HSE06 at r²SCAN's lattice predicts that sulfur substituting for silicon in 4H-SiC (4H polytype, charge 0, Cs symmetry, local vibrational mode: the 2nd highest of 4 found about its light atoms, mostly of atoms other than the defect's S, in a phonon gap) (remark: its lab check passed, but had no case like this) has a wave number within the harmonic approximation of 734 cm-1.